DFT results

r2SCAN+rVV10 gives NpO2Br [P21/m] a 6d orbital population per Np atom (occupied states) of 1.5, a centroid of the occupied Np 6d PDOS (E_VBM = 0) of -3.95 eV, a 5f orbital population per Np atom (occupied states) of 3.6, a centroid of the occupied Np 5f PDOS (E_VBM = 0) of -1.50 eV, a 2p orbital population per O atom (occupied states) of 4.5 and a centroid of the occupied O 2p PDOS (E_VBM = 0) of -3.45 eV. r2SCAN meta-GGA predicts that FrTlSe2O8 [No. 148] has a 2p orbital population per O atom (occupied states) of 4.9 and a centroid of the occupied O 2p PDOS (E_VBM = 0) of -1.92 eV. r2SCAN meta-GGA gives Ni2Ti2GeSb [No. 122] a 3d orbital population per Ti atom (occupied states) of 2.9, a Ti 3d-band center vs. EF (occupied states) of -2.83 eV, a 3d orbital population per Ni atom (occupied states) of 8.8, a Ni 3d-band center vs. EF (occupied states) of -3.34 eV, a 4s orbital population per Ge atom (occupied states) of 1.5 and a Ge 4s-band center vs. EF (occupied states) of -9.88 eV. r2SCAN meta-GGA predicts that Ti4ZnAlC2 [P-6m2] has a 2p orbital population per C atom (occupied states) of 3.4 and a C 2p-band center vs. EF (occupied states) of -3.37 eV.